Calculated properties

With GGA-PBE, we obtain for the (111) surface of L12 Fe3Ni [Pm-3m] (6.2 Å film) a magnetic moment per atom of 2.18 μB per atom.
Calculations on the Cu3Au-type PtNi3(111) surface (thickness t = 6.3 Å) with WC yield a magnetic moment per atom of 0.68 μB per atom.
With r²SCAN, we obtain for Ni2CdO4 [I4_1/a, tetragonal] a magnetic moment per atom of 0.29 μB per atom.
Calculations on a (100) film of Mn2As (about 7 Å thick, with Cu for the outermost Mn) with GGA-PBEsol yield a magnetic moment per atom of 1.32 μB per atom.
Calculations on the CoPt2Ni3(100) surface [C2/m, monoclinic] (thickness t = 12.8 Å) with GGA-PBE yield a magnetic moment per atom of 0.78 μB per atom.
With DFT-LDA, we obtain for the CoPt3Ni2(110) surface [P4/mmm, tetragonal] (thickness t = 3.8 Å) a magnetic moment per atom of 0.80 μB per atom.
With GGA-PBEsol, we obtain for Co3Pd2 [C2/m, monoclinic] a magnetic moment per atom of 1.19 μB per atom.
Calculations on FeNi5Ga2N2 [I4/mmm, tetragonal] with DFT-LDA yield a magnetic moment per atom of 0.21 μB per atom.
With optB86b-vdW, we obtain for the NiCu(11-20) surface [P-6m2, hexagonal] (thickness t = 8.6 Å) a magnetic moment per atom of 0.13 μB per atom.
With GGA-PBEsol, we obtain for a (001) film of NiCu4 (about 11 Å thick ({311} on the underlying cubic axes), with Fe for the outermost Cu) a magnetic moment per atom of 0.69 μB per atom.
Calculations on the TiVO4(010) surface [Cmmm, orthorhombic] (thickness t = 9.7 Å) with r²SCAN yield a magnetic moment per atom of 0.17 μB per atom.
Calculations on Fe2CoNi [P4/mmm, tetragonal] with GGA-PBE yield a magnetic moment per atom of 1.95 μB per atom.
Calculations on FeB-type MnB with r²SCAN yield a magnetic moment per atom of 1.02 μB per atom. When it is measured, the saturation moment per atom is 0.96 μB (0 K).
With GGA-PBE, we obtain for the Mn2NiAg(110) surface [P4/mmm, tetragonal] (thickness t = 6.1 Å) a magnetic moment per atom of 2.18 μB per atom.
Calculations on a 2D slab of TiVP2S6 [C2, monoclinic] (layer count 2) with DFT-LDA (remark: doubtful) yield a magnetic moment per atom of 0.10 μB per atom.
Calculations on the rock-salt MnS(001) surface (thickness t = 20.4 Å) with revPBE (remark: not the ground state) yield a magnetic moment per atom of 2.33 μB per atom.
Calculations on the fcc Co(111) surface (thickness t = 16.0 Å) with LDA (VWN) yield a magnetic moment per atom of 1.60 μB per atom.
With GGA-PBE, we obtain for Co2Cu [P2/m] a magnetic moment per atom of 1.12 μB per atom.
With DFT-LDA, we obtain for a (110)-cut slab of NiAl (~14 Å thick, outermost Al replaced by Fe) a magnetic moment per atom of 0.49 μB per atom.
Calculations on the CoCu4(100) surface [C2/m, monoclinic] (thickness t = 10.9 Å) with GGA-PBEsol yield a magnetic moment per atom of 0.29 μB per atom.
With GGA-PBEsol, we obtain for the (110) surface of MoCoSi [F-43m] (9.7 Å film) a magnetic moment per atom of 0.00 μB per atom.
Calculations on a (110)-cut slab of CdO (~9 Å thick, outermost Cd replaced by Ni) with GGA-PBEsol yield a magnetic moment per atom of 0.18 μB per atom.
With GGA-PBEsol, we obtain for the (111) surface of bcc Fe [Im-3m] (4.9 Å film) a magnetic moment per atom of 2.71 μB per atom.
Calculations on the PtNi4(100) surface [C2/m, monoclinic] (thickness t = 7.2 Å) with GGA-PBEsol yield a magnetic moment per atom of 0.62 μB per atom.
Calculations on the (11-20) surface of Sc2V [P-6m2] (11.7 Å film) with GGA-PBEsol yield a magnetic moment per atom of 0.50 μB per atom.
Calculations on the L21 MnCo2Sb(110) surface (thickness t = 4.2 Å) with r2SCAN+rVV10 yield a magnetic moment per atom of 1.74 μB per atom.
Calculations on a 2D slab of Fe2AsCl [P4mm, tetragonal] (1 monolayer) with DFT-LDA yield a magnetic moment per atom of 1.24 μB per atom.
Calculations on the RuCo4(001) surface [C2/m, monoclinic] (thickness t = 15.8 Å) with r²SCAN yield a magnetic moment per atom of 1.64 μB per atom.
With GGA-PBEsol, we obtain for the Ni(111) surface [Fm-3m, cubic] (thickness t = 12.0 Å) a magnetic moment per atom of 0.63 μB per atom.
Calculations on the hcp Tb(0001) surface [P6_3/mmc, hexagonal] (thickness t = 5.8 Å) with GGA-PBEsol (remark: not the ground state; doubtful: the run may have ended in a false, metastable or unconverged electronic or spin state) yield a magnetic moment per atom of 6.94 μB per atom.
Calculations on the quaternary Heusler VFeCoAl(110) surface [F-43m, cubic] (thickness t = 4.0 Å) with r²SCAN (remark: doubtful) yield a magnetic moment per atom of 0.32 μB per atom.
Calculations on CoNiSi2 [Pmm2, orthorhombic] with SCAN yield a magnetic moment per atom of 0.12 μB per atom.